First-principles data

Task: estimate the DFT-r2SCAN result for B diffusion along the (10-13)[1-210] symmetric tilt grain boundary in hcp Ru (remark: this method missed its lab check).
Answer: energy of the segregated solute minus that at its most stable site in bulk Ru -1.98 eV